First-principles data

## 5-layer stack of WS2 in AbA BcB CaC AcA BaB stacking, atomic planes listed from the bottom, A/B/C for anions and a/b/c for cations
LDA results
remark: not checked against measurements
calculated energy gap: 0.9 eV

## SrSnO3 (perovskite), (001) thin film at a biaxial misfit strain of 0%, Pnma symmetry
DD-PBE0 on r2SCAN+rVV10 geometries results
remark: not checked against measurements
calculated energy gap: 4.1 eV

## GaN:Zn,O (rock salt, Zn cation fraction 2.08%, O anion fraction 2.08%), relaxed lattice parameters and positions (zero stress), one Ga47ZnN47O SQS, no configurational averaging
r2SCAN results
remark: the same calculation in HSE06 missed its lab check
calculated energy gap (counting any defect levels): 1.1 eV

## rock salt Al0.83Sc0.17N with compensating vacancies on 4.17% of the cation sites and compensating vacancies on 4.17% of the N sites, relaxed lattice parameters and positions (zero stress), one Al38Sc8N46 SQS, no configurational averaging
HSE06 on r2SCAN+rVV10 geometries results
remark: this method missed its lab check
calculated energy gap (counting any defect levels): 2.5 eV

## Ce-doped orthorhombic Pbcn HfO2 with 6.25% of cation sites doped, +1% biaxial strain relative to the polar phase's (111) plane, lowest-energy orientation for this phase, one Hf30Ce2O64 SQS cell
HSE06 on r2SCAN+rVV10 geometries results
remark: not checked against measurements
calculated energy gap (counting any defect levels): 4.0 eV

## perovskite SrTiO3:Hf (5 Hf_Ti per 8 f.u.), P1, one SQS, σ_ij = 0
DD-PBE0 on r2SCAN+rVV10 geometries results
remark: not checked against measurements
calculated energy gap: 4.5 eV

## beryllium-doped wurtzite ZnO (4.17% of cation sites), stress-free, single Zn46Be2O48 special quasirandom structure, collective polarization reversal through the hexagonal-BN-like intermediate
HSE06 on r2SCAN+rVV10 geometries results
calculated energy gap (at the transition state): 2.9 eV

## B4 GaN with 2.08% cation deficiency and 2.08% nitrogen deficiency in the form of charge-compensating vacancies, fully relaxed Ga47N47 supercell
HSE06 results
remark: this method missed its lab check
calculated energy gap (counting any defect levels): 1.8 eV